compound & symmetry & theory & calculated least direct gap [eV] & calculated band gap with spin-orbit coupling [eV] \\
\hline
SrLaMnSnO6 & P1 & HSE06 hybrid DFT & 2.37 & 2.23 \\